formula; symmetry; method; result
Bi₂MgHfO₈; Imm2; r²SCAN+rVV10; net magnetic moment μ 0.00 μ_B/atom
Al2S3; Cc; derived from r²SCAN and from the RPA on formation and cohesion (on r²SCAN's orbitals); RPA correction to the DFT formation energy -0.10 eV/atom